Calculated properties

silicon nitride wet-etch step in which aqueous HF with H3PO4 breaks the Si-N bond of the model cluster Si(NH2)3-N(SiH3)2, 3 further explicit waters, etchant at 1 mol/L, its parts already together, associative path by r2SCAN-D4/SMD//B3LYP-D4 (remark: this method missed its lab check; in ωB97M-V/SMD it lies below a neighboring minimum, so is no barrier from that side) -> Gibbs free energy of TS6 relative to the free reactants at 25 °C (H transfer) -78.3 kJ/mol